First-principles data

compound & case & method & remark & ²⁷Al isotropic hyperfine coupling constant [MHz] & ²⁷Al dipolar hyperfine coupling b (A$_{∥}$ = a$_{iso}$ + 2b) [MHz] \\
\hline
w-aluminum nitride & complex formed by an Y-on-Al substitution and a Hf-on-Al substitution, charge 0, spin 1/2, about C1 symmetry, nucleus: Al with 4 N at 1.85 to 1.92 Å, 3.07 Å from the atom with the most spin & DD-PBE0 on HSE06 geometries & the isotropic part lacks core polarization & 4.55 & 5.58 \\